[r²SCAN+rVV10] melt-quenched amorphous zirconium magnesium oxynitride (Zr0.76Mg0.24O0.917N0.562) (remark: a learned potential made the glass): mass density = 5.120 g/cm^3, tensile modulus = 148 GPa, average cation coordination number = 5.67, bond length (mean) = 2.130 Å, ΔEf = -2.71 eV/atom